Calculated properties

Calculations on Nb5Se4 (space group I4/m) with DFT (r2SCAN) yield a cell volume per atom of 18.9 Å³/atom.

With DFT (PBE), we obtain for WRuB4 (space group Pmmn) a magnetic moment of 0.00 μ_B/atom.

Calculations on RhSbO4 (space group I41md) with hybrid DFT (HSE06) yield a calculated band gap of 2.01 eV.

Calculations on SrAlPbH (space group P4/nmm) with r2SCANh yield a magnetic moment of 0.00 μ_B/atom.

With DFT (r2SCAN), we obtain for HfZr2B6 (space group P6/mmm) a magnetic moment of 0.00 μ_B/atom.

Calculations on BaZnGeF6 (space group P21/m) with r2SCAN+rVV10 yield a compression modulus of 45 GPa.

With DFT (PBE), we obtain for CoCrS2 (space group R-3m) a largest site-resolved magnetic moment of 3.05 Bohr magnetons, a saturation magnetization of 0.00 T, a modulus of the electron spin polarization P(E_F) of 0.0 % and a FM stabilisation energy against the most favourable competing order of -21 meV per magnetic atom.

With hybrid DFT (HSE06), we obtain for KNaThF6 (space group P3) a calculated smallest valence-to-conduction band separation at the same k-point of 9.00 eV.